| Compound | Case | Theory | Remark | Thermochemical threshold energy at 0 K [eV] |
|---|---|---|---|---|
| gas-phase dissociative ionization e⁻ + CoCp(chd) → CoCp⁺ + chd + 2 e⁻ | chd: 1,3-cyclohexadiene | ωB97M-V//ωB97X-D3(BJ) | not checked against measurements; the double hybrid and the other functionals disagree | 8.94 |
| the gas-phase dissociative electron attachment e⁻ + W(PF3)4 → W(PF3)3⁻ + PF3 | - | PBE0-D3(BJ)//ωB97X-D3(BJ) | not checked against measurements | -0.37 |
| gas-phase dissociative electron attachment e⁻ + SnMe3(NiPr2) → SnMe2(NiPr2) + CH3⁻ | - | PBE0-D3(BJ)//ωB97X-D3(BJ) | not checked against measurements | 2.78 |
| gas-phase dissociative electron attachment e⁻ + La(OH)(OiPr)2 → La(OiPr)2 + OH⁻ | - | PBE0-D3(BJ)//ωB97X-D3(BJ) | not checked against measurements | 3.35 |